First-principles data

- N-Nb2O5 in C2/m, +1% isotropic strain within the (001) plane: hybrid DFT (HSE06) calculated band gap 3.11 eV; vs expt.: Nb2O5 (phase not stated): band gap = 3.4 eV (n-type)